We ran DFT (PBEsol) on the band of the bend of OH bonded to Si (mixed with the Si-O stretch of OH bonded to Si; motion of the slab's own bonds; the higher in wavenumber of 2 such; one mode per cell) at the reacting site after the step O-SiMe3* + [AlMe2(OiPr)]2 → O-Al2Me3(OiPr)2* + SiMe4 (earlier: SiMe3(NMe2) binds at O-H and loses NMe2 as HNMe2) on α-cristobalite SiO2(101) with 4.9 single silanols per nm² (1.6 nm² cell) (remark: not checked against measurements; the product may have lower forms) and found that its IR intensity per cell with the field normal to the surface is 2.8 km/mol.